Q: What does r²SCAN shifted to the HSE06 gap give for Li3PaPb2S6 (space group No. 12)?
A: The calculated absorption edge offset above Eg is 0.70 eV, the threshold energy for direct absorption of 10 per micrometer is 3.54 eV, the linear absorption coefficient (direct transitions, 589 nm) is 0.00 per μm and the ideal solar cell efficiency for a 0.5 μm thick absorber with direct absorption only is 4.0 %.

Q: What does r²SCAN+U+rVV10 shifted to the HSE06 gap give for Cl8Fe2KTl (space group No. 12)?
A: The refractive index in the long-wavelength limit is 1.79, the electronic part of the relative permittivity (εel) is 3.21, the index of refraction n for 589 nm light is 1.86, the long-wavelength birefringence is 0.065, the birefringence Δn at 589 nm is 0.077 and the Abbe number is 14.

Q: What does HSE06 give for PbRb2S2 (space group No. 14)?
A: The calculated energy band gap is 2.23 eV.

Q: What does r2SCAN give for Zr4Co3Si (space group Pm)?
A: The ⟨V_Bader⟩(Zr) is 14.8 Å3, the ⟨V_Bader⟩(Co) is 18.3 Å3 and the ⟨V_Bader⟩(Si) is 20.9 Å3.

Task: estimate the r2SCAN result for PtRu2V (space group No. 123).
Answer: incompressibility 300 GPa

Task: estimate the r²SCAN+rVV10 result for Cl6Ge2KNa (space group No. 15).
Answer: density-of-states mass of conduction electrons 2.6 mₑ, conduction-band effective DOS at room temperature 1.1e+20 cm⁻³, ΔE to next CB 0.00 eV, valence-band hole effective mass 2.3 mₑ, m*_DOS,h 4.8 mₑ and VB effective density of states at room temperature 2.7e+20 cm⁻³

Task: estimate the r²SCAN shifted to the HSE06 gap result for Li2CaZrS4 (space group P2/m).
Answer: refractive index in the long-wavelength limit 2.47, electronic part of the relative permittivity (εel) 6.09, index of refraction n for 589 nm light 2.70, long-wavelength birefringence 0.189, birefringence Δn at 589 nm 0.274 and threshold energy for direct absorption of 1 per micrometer 2.16 eV

Q: What does r2SCAN give for Y2NiS (space group Cmcm)?
A: The ε′(633 nm) is -5.8 and the optical dielectric constant (imaginary part, 633 nm) is 13.

Q: What does r2SCAN give for Ag3Al4SnSr2 (space group No. 115)?
A: The formation energy is -0.29 eV atom⁻¹.

Q: What does r2SCAN give for Eu(CO3)F (space group C2)?
A: The net spin moment is 1.00 μB per atom.

Q: What does r2SCAN give for Be12W (space group No. 139)?
A: The elastic stiffness constant C11 is 420 GPa, the elastic stiffness constant C12 is -8.8 GPa, the elastic stiffness constant C13 is 40.1 GPa, the elastic stiffness constant C33 is 359 GPa, the elastic stiffness constant C44 is 169 GPa and the elastic stiffness constant C66 is 143 GPa.

Task: estimate the r2SCAN result for Li4O6RuSn (space group No. 5).
Answer: hull distance 20 meV per atom, cohesive energy per atom 4.61 eV atom⁻¹, density 4.97 g/cm^3 and spin-orbit-corrected formation energy per atom -1.868 eV atom⁻¹